* theta-CuGa$_{2}$, Si substituting for Ga, doped with 25% silicon: v2-sregTM electronic DOS in a window of about ±0.4 eV centered on the Fermi energy 0.255 states/eV per atom
* MgLaPd$_{2}$Zn [I-4m2, tetragonal], neutral Mg vacancy, periodic cell with 25 atoms: PBEsol electronic DOS in a window of about ±0.4 eV centered on the Fermi energy 0.491 states/eV per atom
* Ti$_{2}$Se$_{3}$ [R-3, rhombohedral], Sn substituting for Ti (site 3 of 3), doped with 25% tin: WC (remark: doubtful: the average over energy may be far from the value at the Fermi level itself, and can even change the other way) electronic DOS in a window of about ±0.4 eV centered on the Fermi energy 0.683 states/eV per atom
* TaWS$_{3}$Se, 2D slab: PBEsol electronic DOS in a window of about ±0.4 eV centered on the Fermi energy 0.425 states/eV per atom
* MnFeNi2 [P4/mmm], neutral Mn-on-Fe antisite, 32-atom cell: r2SCAN electronic DOS in a window of about ±0.4 eV centered on the Fermi energy 0.641 states/eV per atom, spin polarization around the Fermi energy 6.29 %, total spin magnetic moment of the cell 0.159 μB, maximum local spin moment 3.700 μB
* La$_{12}$InSn$_{3}$ [P4/mmm, tetragonal], Ga substituting for Sn (site 1 of 2), 1-in-6 replacement: r2SCAN electronic DOS in a window of about ±0.4 eV centered on the Fermi energy 1.148 states/eV per atom
* Au$_{5}$Sb$_{3}$ [Pmm2, orthorhombic], neutral Au antisite on the Sb site (site 3 of 3), periodic cell with 32 atoms: TM (remark: doubtful) electronic DOS in a window of about ±0.4 eV centered on the Fermi energy 0.344 states/eV per atom
* MAX-phase Ti$_{2}$GaN, Cd substituting for Ga, 1-in-8 replacement: r2SCAN+SOC electronic DOS in a window of about ±0.4 eV centered on the Fermi energy 0.423 states/eV per atom
* Zr$_{6}$IrSn$_{2}$ [P-62m, hexagonal], In substituting for Sn, 1-in-6 replacement: r2SCAN electronic DOS in a window of about ±0.4 eV centered on the Fermi energy 0.936 states/eV per atom
* LaRhAl$_{5}$ [P4/mmm, tetragonal], Ga substituting for Al (3-fold site), 1-in-20 replacement: r2SCAN+SOC electronic DOS in a window of about ±0.4 eV centered on the Fermi energy 0.272 states/eV per atom
* LiSr2Fe2N3 [C2/c]: r2SCAN electronic DOS in a window of about ±0.4 eV centered on the Fermi energy 0.094 states/eV per atom, maximum local spin moment 2.484 μB
* MnHgTe$_{2}$ [R-3m, rhombohedral], In substituting for Hg, 1-in-7 replacement: r2SCAN (remark: doubtful: it relaxed to a cell whose proportions differ from the given one's by over 8%) electronic DOS in a window of about ±0.4 eV centered on the Fermi energy 0.443 states/eV per atom, spin polarization around the Fermi energy 31.04 %, total spin magnetic moment of the cell 27.03 μB, maximum local spin moment 4.171 μB